First-principles data

compound, symmetry, method, formation energy [eV per atom]
BiHgBr5, C2/c, r²SCAN+rVV10, -0.63
PbSn(AsO4)2, C2/m, r2SCAN, -1.50